According to DFT (r2SCAN), W2MoAl in Ama2 has an electric field gradient Vzz at Mo of 6.24 ×10²¹ V/m², an asymmetry parameter η of the Mo EFG tensor of 0.12, a magnitude of the Mo quadrupole coupling constant of 3.32 MHz, a highest ν_NQR(Mo) of 0.992 MHz, an electric field gradient Vzz at Al of -0.20 ×10²¹ V/m² and an asymmetry parameter η of the Al EFG tensor of 0.93.